We ran hybrid DFT (HSE06) on C on N's site with added H near the interface of Al2O3 on GaN(0001) (1.5 Å inside GaN from interface 1, Al$_{2}$O$_{3}$/GaN on the (0001) Ga face) (remark: one site in one model; its depth differs with its charge; not checked against measurements) and found that its passivation reaction energy relative to H$_{2}$ molecules, with the Fermi level at GaN midgap (negative if exothermic) is -0.76 eV.
When an O atom (neighbours In at 2.05 Å (which has 5 O), In at 2.06 Å (5 O), In at 2.13 Å (6 O)) in amorphous InZnO_x (In/Zn = 5/1) (no defects, quench #3, broadening = 1 eV, energy calibrated to expt. ZnO peak) is calculated with r²SCAN with half a core hole (remark: such values missed their lab check; a learned potential made the glass), the O K-edge absorption onset at a cross section of 0.25 Mb is 530.83 eV, the intensity-weighted mean energy of the O K-edge absorption (528–548 eV) is 538.65 eV, the E$_{peak}$ (O K-edge XAS, peak 1 of 3) is 533.0 eV, the O K-edge absorption peak energy (2nd of 3 peaks) is 535.4 eV and the energy of the 3rd of 3 peaks in the O K-edge XAS spectrum is 545.5 eV.
When the reaction N-H* + V(NMe2)4 → N-V(NMe2)3* + HNMe2 (first ligand exchange) on NH$_{2}$/NH-terminated β-Si$_{3}$N$_{4}$(0001) (6.0 NH$_{2}$ nm⁻², 6.0 NH nm⁻²) (surface cell area 1.50 nm²) is calculated with r²SCAN+rVV10 (remark: this method missed its lab check on barriers; includes a rearrangement after desorption), the E$_{a}$,overall incl. desorption (largest energy increase from any state to a later one) is 1.41 eV.
When an SnS-type monolayer of SiGeSe2 (Si and Se above, Ge and Se below) (relaxed from a polar start) is calculated with r²SCAN+rVV10 (remark: not checked against measurements; another form is lower than the polar one), the E$_{VBM}$ referred to the vacuum level above, on the Γ–X path at 0.76 of its length from Γ is -5.417 eV and the conduction band edge at a fraction 0.77 of the path from Γ to Y with respect to the vacuum level above the slab is -3.878 eV.
We ran DFT (r2SCAN) on an O atom (bonded to 4 Zn; 2.90 Å from the defect) at interstitial H (charge -1; as H on metal; nearest metals Zn at 1.6 Å, Zn at 1.9 Å, Zn at 2.1 Å, Zn at 3.0 Å and Zn at 3.1 Å) in amorphous InZnO_x (In/Zn = 1/5) (remark: such values missed their lab check; a learned potential made the glass; usually not the lowest form at this charge) and found that its ¹⁷O quadrupole coupling C_Q (eQV_zz/h) is -1.87 MHz and its asymmetry parameter η of the electric field gradient tensor is 0.48.
When layered hexagonal (held flat) AlN with Mg on 16.7% of the cation sites and Ti on 16.7% of the cation sites (clamped to the wurtzite phase's (0001) plane at +3% biaxial strain, one quasi-random Al32Mg8Ti8N48 cell) is calculated with r²SCAN+rVV10, the average effective coordination number of N is 4.3 and the average bond length of N is 1.937 Å.
When a Co-on-Rh substitution ($\mathrm{Co_{Rh}}$) in rhodium aluminide in Pm-3m, cubic is calculated with RPBE on r²SCAN geometries, the Co magnetic moment is 0.3 Bohr magnetons.
When a shorted capacitor of wurtzite AlN (0001) between Ti-ended TiN(111) electrodes (8 cation planes thick, rock-salt TiN strained to fit the film, abrupt single-domain model, with 2/3 N added for each outermost cation at its top interface, polarized toward the top interface) is calculated with r²SCAN+rVV10 (remark: not checked against measurements; sensitive to spin in the reference capacitor), the top-interface n-type SBH change from its stoichiometric value is 0.46 eV.